First-principles data

Compound, Space group, Theory, Mean imaginary part of the interband dielectric function from 800 to 2500 nm
CoAl6Ge2, P-62m, r2SCAN meta-GGA, 31
hexagonal manganese monogermanide (MnGe), "P63/mmc, no. 194", r2SCAN meta-GGA, 22
trigonal TiHfAsP, "P-3m1, no. 164", r2SCAN meta-GGA, 35
orthorhombic MnLaSi2, "Cmcm, no. 63", r2SCAN meta-GGA, 34
tetragonal Co2LaSb2, "P4/nmm, no. 129", r2SCAN meta-GGA, 23
orthorhombic Ag5Pt5Ca2, "Pmmm, no. 47", r2SCAN meta-GGA, 25
tetragonal Ga3Zn4MgY2, "P-4m2, no. 115", r2SCAN meta-GGA, 29
tetragonal Rh5ZrSc2Ge2, "P4/mbm, no. 127", r2SCAN meta-GGA, 36
rhombohedral Sc8C3OS3, "R-3m, no. 166", r2SCAN meta-GGA, 13
Zr2TiIr2, Immm, r2SCAN meta-GGA, 40
orthorhombic Rh4NbMg3, "Pmmm, no. 47", r2SCAN meta-GGA, 36
Ag4Au7Al, P-3m1, r2SCAN meta-GGA, 33
Ti3CSe3, P21/m, r2SCAN meta-GGA, 15
rhombohedral PdIr2RuLa6, "R3, no. 146", r2SCAN meta-GGA, 30
Ta2Rh5Ga, Pbam, r2SCAN meta-GGA, 33
hexagonal Sc4GaC2Bi, "P-6m2, no. 187", r2SCAN meta-GGA, 21
tetragonal Ga2MgLa3, "P4/mmm, no. 123", r2SCAN meta-GGA, 43
tetragonal BiCu4Ba2Sb3, "P-4m2, no. 115", r2SCAN meta-GGA, 13
YSc5Ru4, P4/mmm, r2SCAN meta-GGA, 32
orthorhombic Ta5Ti5Si6, "Amm2, no. 38", r2SCAN meta-GGA, 36
BaCuMgTe3, Cmcm, r2SCAN+rVV10, 9.0
tetragonal ZnRu4Ti3, "P4/mmm, no. 123", r2SCAN meta-GGA, 15
hexagonal AlZnTi, "P-6m2, no. 187", r2SCAN meta-GGA, 29
hexagonal Rh3SmSi2, "P6/mmm, no. 191", r2SCAN meta-GGA, 29
orthorhombic Al9Rh2La3, "Immm, no. 71", r2SCAN meta-GGA, 37
orthorhombic GaTb, "Cmcm, no. 63", r2SCAN meta-GGA, 23
orthorhombic Ga2NiZr, "Cmcm, no. 63", r2SCAN meta-GGA, 26
monoclinic Ga2AgPd8, "C2/m, no. 12", r2SCAN meta-GGA, 39
rhombohedral Rh3Y4, "R-3m, no. 166", r2SCAN meta-GGA, 35
orthorhombic Sn3In2Ca3, "Cmcm, no. 63", r2SCAN meta-GGA, 31
hexagonal ZnZrSi, "P-6m2, no. 187", r2SCAN meta-GGA, 35